1. tetragonal ordered InAs0.5Sb0.5 (P-4m2, #115), biaxially strained by -0.75% in the (100) plane: r²SCAN lattice parameter c 6.291 Å, density 5.616 g/cc, mean nearest-neighbour (NN) spacing 2.705 Å, minimum distance from As to its nearest neighbors 2.671 Å, longest As–neighbour distance in the first coordination sphere 2.680 Å, strain component in the direction normal to (100) 0.562 %
2. tetragonal ordered BaZr0.5Ti0.5O3 (P4/mmm, #123), biaxially strained by +0.75% in the (001) plane: GGA-PBE strain component in the direction normal to (001) -0.458 %